First-principles data

Q: What does SevenNet-l3i5 (machine-learned potential) give for In7N2P5 [No. 160]?
A: The wavenumber of the lowest-lying optical phonon at the Brillouin zone centre (negative if imaginary) is 31.38 cm⁻¹.